HSE06 ΔSCF on r2SCAN geometries gives an O atom (of a hydroxyl; neighbours Zn at 2.01 Å (which has 4 O), In at 2.15 Å (5 O), In at 2.23 Å (7 O); H at 0.997 Å; 1.0 Å from the defect) at interstitial H (charge -1; as a hydroxyl; nearest metals Zn at 2.4 Å, Zn at 2.5 Å, In at 2.5 Å, In at 2.6 Å and In at 2.7 Å) in amorphous In-Zn oxide (In:Zn = 1:1) (remark: a learned potential made the glass; it may ionize in a larger cell; metals trap two of the electrons, and in HSE06 such forms are almost never as stable as charge +1; includes a lasting rearrangement of the glass; without the cell's charged background, about 0.2 eV higher per unit of positive charge) a core-level O 1s binding-energy shift (relative to its element's mean in the defect-free film) of 1.24 eV.
LAK ΔSCF on r2SCAN geometries predicts that an O atom (neighbours Ga at 1.83 Å (which has 4 O), Zn at 1.95 Å (4 O), Zn at 2.04 Å (4 O), Zn at 2.10 Å (5 O)) in amorphous ternary oxide containing gallium and zinc in a mole ratio of 1 to 5 (quenched structure 2, no defects) (remark: not checked against measurements; a learned potential made the glass) has a core-level O 1s binding-energy shift (relative to its element's mean in the defect-free film) of 0.12 eV.
PBEsol ΔSCF on r2SCAN geometries gives a sulfur atom occupying an oxygen lattice site complexed with interstitial hydrogen in quartz (silicon(IV) oxide) (space group P3221) (charge +1, atom: O with 2 Si at 1.59 to 1.64 Å, 2.9 Å from the defect) (remark: such values missed their lab check) a core-level O 1s binding-energy shift (relative to the perfect crystal) of 1.07 eV.
PBEsol ΔSCF on r2SCAN geometries predicts that Si on Hf's site next to interstitial O in HfZrO4 (space group Pc) (polar orthorhombic phase, Hf and Zr in alternate (001) planes, charge -2, on the O site with 2 Hf at 2.04 to 2.13 Å and 1 Zr at 2.17 Å and the O site with 2 Zr at 2.03 to 2.16 Å and 1 Hf at 2.13 Å, atom: O with 1 Si at 1.66 Å, 1 Hf at 2.18 Å and 1 Zr at 2.24 Å, part of the defect) (remark: such values missed their lab check) has a core-level O 1s binding-energy shift (relative to the mean over O's sites in the perfect crystal) of -0.15 eV.
r2SCAN ΔSCF gives an O atom (neighbours Ga at 1.83 Å (which has 4 O), Zn at 1.96 Å (4 O), In at 2.13 Å (6 O)) in amorphous InGaZnO4 generated with a cooling rate of 270 K/ps (quenched structure 1, no defects) (remark: not checked against measurements; a learned potential made the glass) a core-level O 1s binding-energy shift (relative to its element's mean in the defect-free film) of -0.04 eV.
PBEsol ΔSCF on HSE06 geometries gives an O atom (bonded to 1 C at 1.47 Å and 1 Si at 1.64 Å with an angle of 115°; bonded to the added C; 0.8 Å into the amorphous SiO2 from the interface at the Si face (0001) of 4H-SiC) at interstitial C (charge 0; 1.0 Å into the amorphous SiO2 from the interface at the Si face (0001) of 4H-SiC) in a stack of 4H-SiC slab with SiO2-covered polar surfaces (remark: atoms' shifts narrowly missed their lab check; one small model of the interface; a bond of the stack has broken) a core-level O 1s binding-energy shift (relative to the mean line inside the amorphous SiO2 without the defect) of -0.87 eV, an initial-state part of the O 1s shift (relative to the mean line inside the amorphous SiO2 without the defect) of 0.19 eV and a final-state (screening) part of the O 1s shift (relative to the mean line inside the amorphous SiO2 without the defect) of -1.06 eV.
LAK ΔSCF on r2SCAN geometries predicts that an O atom (neighbours Ga at 1.82 Å (which has 4 O), Ga at 1.93 Å (5 O), In at 2.20 Å (5 O)) in amorphous ternary oxide containing indium and gallium in a mole ratio of 1 to 1 (quenched structure 2, no defects) (remark: not checked against measurements; a learned potential made the glass) has a core-level O 1s binding-energy shift (relative to its element's mean in the defect-free film) of -0.03 eV.
HSE06 ΔSCF on r2SCAN geometries predicts that an O atom (of a hydroxyl; neighbours Zn at 2.05 Å (which has 5 O), In at 2.16 Å (6 O), In at 2.63 Å (6 O); H at 0.975 Å; 0.97 Å from the defect) at interstitial H (charge +1; as a hydroxyl; nearest metals Zn at 2.4 Å, Ga at 2.5 Å, In at 2.6 Å, In at 2.9 Å and Ga at 3.0 Å) in amorphous 3:2:1 indium-gallium-zinc oxide (remark: a learned potential made the glass; without the cell's charged background, about 0.2 eV higher per unit of positive charge) has a core-level O 1s binding-energy shift (relative to its element's mean in the defect-free film) of 1.16 eV.
r2SCAN ΔSCF gives Sn on Y's site in cubic Y2O3 (space group Ia-3) (charge +1, on the Y site with 6 O at 2.28 Å, atom: O with 1 Sn at 2.12 Å and 3 Y at 2.30 to 2.38 Å, 2.1 Å from the defect) (remark: such values missed their lab check) a core-level O 1s binding-energy shift (relative to the perfect crystal) of 0.60 eV, an initial-state part of the O 1s shift (relative to the perfect crystal) of 0.67 eV and a final-state (screening) part of the O 1s shift (relative to the perfect crystal) of -0.07 eV.
PBEsol ΔSCF on HSE06 geometries predicts that an O atom (bonded to 3 Ga at 1.86 to 1.93 Å; 4.7 Å into the amorphous InGaZnO4 from the interface) in a stack of amorphous HfO2 on an amorphous InGaZnO4 substrate (remark: atoms' shifts narrowly missed their lab check; one small model of the interface) has a core-level O 1s binding-energy shift (relative to the mean line inside the amorphous InGaZnO4) of 1.01 eV, an initial-state part of the O 1s shift (relative to the mean line inside the amorphous InGaZnO4) of 0.77 eV and a final-state (screening) part of the O 1s shift (relative to the mean line inside the amorphous InGaZnO4) of 0.24 eV.
HSE06 ΔSCF on r2SCAN geometries predicts that N on O's site in α-Al2O3 (space group R-3c) (charge -1, atom: O with 4 Al at 1.81 to 2.01 Å, 2.6 Å from the defect) (remark: such values missed their lab check) has a core-level O 1s binding-energy shift (relative to the perfect crystal) of -0.76 eV.
PBEsol ΔSCF on r2SCAN+rVV10 geometries gives an O atom (in NO; bonded to N) of reacted FNO (split into F (on Cu) and NO (on Cu)) on adsorbate-free Cu(111) (1.14 nm⁻² coverage) (remark: not checked against measurements; other products may be lower) a core-level O 1s binding-energy shift (relative to O bonded to N in gaseous FNO, after adding the adsorbate-free surface's work function) of -8.02 eV.